Simulation summary

Formula, Case, Method, Remark, Result
F-covered bixbyite In2O3(111) with 3.4 F atoms per nm², "reaction In(tfac)2* + F* → In vacancy + InF(tfac)2(g) (tfac = trifluoroacetylacetonate) at a top In atom (originally bonded to 3 O and 3 F), 1.78 nm² cell", r2SCAN+rVV10, not checked against measurements; a state may be metastable, energy change on desorption of the etch product 5.18 eV
borophosphosilicate glass with three B and two P to 14 Si (modelled as Si28B6P4O75), "reaction Si-O + CH3OH → Si-OCH3 + H-O of one molecule with one Si-O bond, at one 1.63 Å bond picked for a low transition state, with the attacked Si bonded to 4 O, and the leaving O to 1 P and 1 Si at an angle of 151° to the bond, in the product", r2SCAN+rVV10, the glass is a bond-switching model, Si–O distance for the scissile bond (attacked to departing atom) 3.31 angstrom; separation between the Si under attack and the incoming molecule's O 1.63 angstrom; distance of the transferred hydrogen atom from the molecule's oxygen atom 1.51 angstrom; r(leaving O···transferred H) 1.01 angstrom